Simulation summary

monoclinic NpH₂Br₈ (space group C2/m) by r2SCAN+rVV10 -> band centre from the valence band top (filled shells, Br 4p) -1.40 eV
orthorhombic chromium cobalt arsenide CrCoAs₂ (space group Pmn2₁) by r²SCAN -> site moments (Cr) 2.59 μB, site moments (Co) 0.99 μB
orthorhombic Ca-Ir-Ga-Al compound CaIrGa₂Al₂ (space group Pmma) by r²SCAN -> mean Bader charge (Ca) 1.36 e, mean Bader charge (Ir) -3.62 e, mean Bader charge (Ga) -0.28 e, mean Bader charge (Al) 1.41 e
monoclinic V-Ru-Pt compound V₂RuPt (space group C2/m) by r²SCAN -> quadrupole coupling size (Ru) 24.0 MHz, highest NQR line (Ru) 7.01 MHz
orthorhombic barium arsenide BaAs (space group Immm) by r2SCAN+rVV10 -> gap slope with pressure -2.1 meV/GPa, calculated gap slope with log volume 0.07 eV, calculated least direct gap slope with log volume 1.56 eV, hydrostatic bulk modulus 34.2 GPa
Y2Cu (space group C2/m) by r²SCAN -> magnetisation 0.11 T, spin polarisation at Fermi level -5 %
hexagonal tantalum niobium sulfide Ta₄NbS₈ (space group P6₃/mmc) by r²SCAN -> volume 18.7 Å³/atom
monoclinic yttrium titanium germanide Y₂Ti₃Ge₄ (space group P2₁/c) by r²SCAN -> field gradient Vzz (Y) -1.94 ×10²¹ V/m², field gradient's asymmetry (Y) 0.96
hexagonal Ni-Pt compound NiPt₅ (space group P-62m) by r²SCAN -> permittivity at 633 nm (ε1) -16, permittivity at 633 nm (ε2) 21
rhombohedral Ni₂FeTi₃(PO₄)₆ (space group R3) by r2SCAN+U -> distance to the next valence band of its spin 2.61 eV, distance to the valence top of the other spin 1.81 eV
monoclinic MgH₂F₆ (space group C2/c) by r2SCAN shifted to the HSE06 gap -> refractive index at long wavelengths 1.35, electronic permittivity 1.82, refractive index at 589 nm 1.35, birefringence at long wavelengths 0.127, birefringence at 589 nm 0.132, Abbe number 100
trigonal yttrium gold antimonide YAuSb (space group P3m1) by r2SCAN+rVV10 -> interband ε2 (0.5 eV) 0.97, interband ε2 (0.75 eV) 4.1, interband ε2 (1 eV) 10, interband ε2 (1.25 eV) 15, interband ε2 (1.5 eV) 18, interband ε2 (2 eV) 15
tetragonal Sc-Mg-Ru compound Sc₄MgRu (space group P4/mmm) by r²SCAN -> largest spin moment within a sphere 0.59 μB
triclinic lithium thallium gadolinium chloride LiTl₂GdCl₆ (space group P-1) by r2SCAN+rVV10 -> energy above hull 29 meV/atom, cohesive energy 3.84 eV/atom, density 4.94 g/cm³, formation energy with spin-orbit coupling -1.956 eV/atom; vs experiment: LiTl2GdCl6 (phase not stated): density 4.75 g/cm³ (single crystal, 10% Ce-doped)
monoclinic sodium magnesium iridium oxide Na₂MgIrO₄ (space group P2/m) by r²SCAN -> colour CIELAB (L*) 47, colour CIELAB (a*) -7, colour CIELAB (b*) 5, colour CIELAB (C*) 8
orthorhombic Mn-Fe-Ir compound Mn₃FeIr₄ (space group Pmmm) by r²SCAN -> unscreened plasma energy of free electrons 4.54 eV, least unscreened plasma energy over polarisations 4.00 eV, sunlight absorbed by an opaque piece 36 %, daylight through a 10 nm film 8 %, width of hyperbolic range 0.00 eV, mean interband ε2 from 800 to 2500 nm 36
tetragonal Y-Cu-Sn compound Y₂Cu₃Sn₆ (space group I4mm) by r²SCAN -> states at the Fermi level 0.28 per eV per atom
tetragonal Mn-Pt-Au-Zn compound MnPtAuZn (space group I-4m2) by r²SCAN -> nearest neighbours (Mn–Au) 2.72 Å, nearest neighbours (Mn–Pt) 2.72 Å, nearest neighbours (Pt–Zn) 2.72 Å
rhombohedral Ba-Ir-Cu compound BaIrCu₂ (space group R3m) by r²SCAN -> calculated band gap with spin-orbit coupling 0.00 eV
Ca2Rh5SiB2 (space group P4/mbm) by r²SCAN -> volume 13.4 Å³/atom
orthorhombic magnesium iridium silicide Mg₅Ir₆Si (space group Immm) by r²SCAN -> width of hyperbolic range 0.00 eV, mean interband ε2 from 800 to 2500 nm 19
Ti6AuSb2 (space group P-62m) by r²SCAN -> formation energy -0.46 eV/atom
cubic chromium manganese cobalt silicide CrMnCoSi (space group F-43m) by r²SCAN -> mean Bader charge (Cr) 0.41 e, mean Bader charge (Mn) 0.40 e, mean Bader charge (Co) -0.39 e, mean Bader charge (Si) -0.41 e
CsRb2CeF6 (space group P21/c) by r2SCAN+U -> net magnetic moment 0.10 μB/atom